Q: What does HSE give for a two-dimensional (2D) nanosheet of AlCrBr$_6$?
A: The magnetic moment per atom is 0.38 μB per atom.

Task: estimate the GGA-PBE result for tetragonal CrCaO$_2$ (space group #123).
Answer: maximum atom-resolved spin moment 2.950 Bohr magnetons

Q: What does HSE give for rhombohedral ScIn$_3$O$_6$ (space group #146) (constrained to the In$_3$GaO$_6$ lattice)?
A: The computed energy band gap is 4.00 eV.

Task: estimate the PET-MAD-S 1.6 (machine-learned potential) result for tetragonal ordered BaZr$_{0.5}$Ti$_{0.5}$O$_3$ (space group #123) (under an applied pressure of 2.5 GPa).
Answer: mean atomic volume 13.6 A^3/atom

Q: What does GGA-PBEsol give for monoclinic ScGaO$_3$ (space group #8) (remark: doubtful)?
A: The hole conductivity effective mass (directional harmonic mean) is 2.071 m_0.

Q: What does GGA-PBEsol give for orthorhombic Sn$_2$CuAg$_5$ (space group #25) (-3% isotropic strain within the (100) plane)?
A: The d$_{max}$ from Sn to its first coordination shell is 2.956 Å and the (100) out-of-plane strain is 3.661 %.

Q: What does GGA-PBEsol give for trigonal ordered In$_{0.5}$Ga$_{0.5}$N (space group #156) (remark: without LO-TO splitting)?
A: The ω$_{max}$(Γ) is 646 cm-1.

Q: What does GGA-PBE give for beta-AlCo (remark: doubtful)?
A: The maximum atom-resolved spin moment is 0.000 Bohr magnetons.

Task: estimate the MACE-MPA-0 (machine-learned potential) result for tetragonal Hf$_2$AgLaO$_6$ (space group #123).
Answer: elastic tensor component C$_{44}$ 63.84 GPa, ν (Hill average) 0.316, longitudinal sound velocity v$_l$ (polycrystalline) 5.804 km/s, transverse sound velocity v$_t$ of the polycrystalline aggregate 3.008 km/s and Debye temperature from elastic constants 417.3 K

Task: estimate the PBE+D3(BJ) result for monoclinic In$_3$SbS$_2$Se$_4$ (space group #8) (+1.5% [100] uniaxial strain, lateral dimensions fixed).
Answer: avg. NN distance r$_{NN}$ 2.651 Å, shortest In–neighbor distance in the first coordination shell 2.514 Å and d$_{max}$ from In to its first coordination shell 3.043 Å

Q: What does GW (G0W0 from PBE) give for Sn3GeO4 (space group Cm) (remark: doubtful: the cell's symmetry or starting geometry may have kept it from a lower structure)?
A: The computed energy band gap is 1.78 eV.

Q: What does GGA-PBEsol give for monoclinic ordered Sc$_{0.25}$In$_{0.75}$N (space group #8) (+2.4% isotropic strain within the (001) plane)?
A: The d$_{max}$ from Sc to its first coordination shell is 2.119 Å and the (001) out-of-plane strain is -2.489 %.